First-principles data

According to HSE06 hybrid DFT, a BaLa₂CoS₅(0 0 1) slab (I4/mcm) (terminated by a half-occupied layer of S, with La₂S beneath, from the bulk band edges) has an ionization potential (IP) of 6.5 eV.

According to r²SCAN with HSE06 band edges, H at an interstitial site (Hᵢ) in ZnPdF₆ (R-3) (defect formation energy minimized over growth conditions) has a defect formation enthalpy with the Fermi energy at midgap of 0.44 eV.

In experiments on CaCO3 (R-3c), the surface energy is 0.23 J/m² (single crystal, solid-vapour). According to r2SCAN meta-GGA, the (001) surface of CaCO3 (P-1) (ending in O over CaC) has an E_surf of 0.5 J m-2.

At the DD-RSH-CAM level, H at an interstitial site (Hᵢ) in ordered Mg₀.₇₅Zn₀.₂₅O (P-43m) shows an ε(+/−) − Ev of 5.42 eV and an Ec − ε(+/−) of 1.07 eV.

At the HSE06 hybrid DFT level, a Ti-for-Nb substitution (Ti_Nb) in KNaLaNbO₅ (P4/nmm) (remark: further charges may be stable) shows an ε(+/0) − Ev of 1.26 eV, an Ec − ε(+/0) of 3.81 eV, an ε(0/−) − Ev of 1.28 eV and an Ec − ε(0/−) of 3.79 eV.

At the r²SCAN+rVV10 level, the (001) surface of C7H6NNaO3S2 (P212121) (ending in H over CH, from the bulk band edges) shows an ionization potential (IP) of 5.2 eV.

At the r2SCAN meta-GGA level, the (001) surface of SrGe(PO4)2 (C2/m) (ending in half a plane of Sr over O) shows an E_surf of 0.9 J m-2.

At the HSE06 hybrid DFT level, C on Si's site next to Hf on Si's site in alpha-quartz SiO2 (P3221) (remark: C_Si–Hf_Si(-2) can rearrange into a lower defect; C_Si–Hf_Si(-2) has rearranged away from the named sites; the host may rearrange around C_Si–Hf_Si(-2); C_Si–Hf_Si can rearrange into a lower defect; some electrons of C_Si(-2) may be the host's own; the host may rearrange around C_Si(-2)) shows a binding energy for C_Si′′ + Hf_Si× → (C_Si-Hf_Si)′′ (energy cost of separating the pair) of 2.41 eV.